Computed values

crystal	space group	functional	result	lab value
Ge7Si8SeS32	No. 3	r2SCANh	volumetric mass density 2.72 g cm⁻³	-
rhombohedral aluminum fluoride	-	r2SCAN	volumetric mass density 3.25 g cm⁻³; cohesive energy (E_coh) 5.43 eV per atom	density 3.07 g/cm³ (288 to 298 K), cohesive energy 2067.5 kJ/mol (298 K, enthalpy of atomisation at 298.15 K)
Ba3SiTe5	P4/ncc	r2SCAN	volumetric mass density 5.24 g cm⁻³; energy relative to the most stable decomposition products 51 meV per atom; cohesive energy (E_coh) 3.87 eV per atom	-
Cs2Zr9Ru12Al5Sb2	No. 115	r2SCAN	volumetric mass density 6.78 g cm⁻³; energy relative to the most stable decomposition products 38 meV per atom; cohesive energy (E_coh) 5.75 eV per atom; DOS at EF 0.23 per eV per atom	-
Bi6Hf9Te16	No. 2	r2SCAN+rVV10	volumetric mass density 8.20 g cm⁻³; energy relative to the most stable decomposition products 40 meV per atom; cohesive energy (E_coh) 4.47 eV per atom; DOS at EF 0.27 per eV per atom	-
KGaTa3WTe4	No. 71	r2SCAN+rVV10	volumetric mass density 8.37 g cm⁻³; cohesive energy (E_coh) 5.19 eV per atom; DOS at EF 0.232 per eV per atom	-
Mn4(OH)9F7·H2O	P1	r2SCAN+rVV10	volumetric mass density 2.90 g cm⁻³; energy relative to the most stable decomposition products 69 meV per atom; cohesive energy (E_coh) 4.01 eV per atom	-
V2S3	P21/m	r2SCAN+rVV10	volumetric mass density 3.88 g cm⁻³; energy relative to the most stable decomposition products 19 meV per atom; cohesive energy (E_coh) 5.06 eV per atom	V2S3 (phase not stated): density 4.72 g/cm³ (294 K)